Simulation summary

CH3C(CH2)C(CH3)CH2O adsorbed on Ru(10-15)
functional: rev-vdW-DF2
remark: this method missed its lab check
E_f [CH4(g)/H2O(g)/H2(g) reference]: 3.13 eV

substitutional F at the O site in low-density amorphous InGaZnO4 (ρ = 4.75 g/cm³), n-type limit (EF at the CBM), chemical potentials set by ½F2 and ½O2, original first shell of the O site: Ga at 1.82 Å, In at 2.06 and 2.11 Å
functional: r2SCAN meta-GGA
remark: a learned potential made the glass; not checked against measurements; one site in one model
defect formation energy, q = +1: -0.80 eV

adsorbed Si(CH3)3 on Mo(110)
functional: r²SCAN+rVV10//rev-vdW-DF2
remark: the same calculation in rev-vdW-DF2 missed its lab check
E_f [CH4(g)/SiH4(g)/H2(g) reference]: -0.64 eV